DFT results

formula	symmetry	functional	theoretical direct band gap [eV]
TlNa₂PBr₆	#148	DD-RSH-CAM	3.414